BaNi5Ga3 (Cmcm); r2SCAN meta-GGA; net spin moment 0.00 μ_B/atom